Computed values

We ran r²SCAN+rVV10 on C₂₃H₁₅BrO (space group P2₁) and found that its VB1–VB2 splitting is 0.07 eV.
We ran DFT-r2SCAN on Ag4AuIn (space group C2/m) and found that its Bader partial charge averaged over Ag sites is -0.02 e, its Bader partial charge averaged over Au sites is -0.49 e and its Bader partial charge averaged over In sites is 0.55 e.